Computed values

compound; method; remark; work of separation to the crystal's plain, relaxed faces [J/m²]; work of cleaving the perfect crystal on the boundary's planes [J/m²]
Σ21 (4-21)[11-2] symmetric tilt grain boundary in bcc W; DFT (r2SCAN); not checked against measurements; 5.09; 7.94
Σ13 (320)[001] symmetric tilt grain boundary in rock-salt HfN; DFT (r2SCAN); not checked against measurements; 3.03; 4.94
Σ65 (740)[001] symmetric tilt grain boundary in fcc Rh; DFT (r2SCAN); not checked against measurements; 3.95; 5.55
Σ11 (332) symmetrical tilt grain boundary with a [1-10] tilt axis in body-centered cubic niobium; DFT (r2SCAN); not checked against measurements; 3.93; 5.01
Sigma-3 (77-5)/(-1 -1 11)[1-10] asymmetric tilt grain boundary in face-centered cubic Al; DFT (r2SCAN); not checked against measurements; 1.60; 2.10